r²SCAN run on BaCu2O3 (Fdd2) finished: net moment = 0.00 μB per atom
r²SCAN run on RaBa₄SrIn₄NOF₂₅ (Pm) finished: net moment = 0.00 μB per atom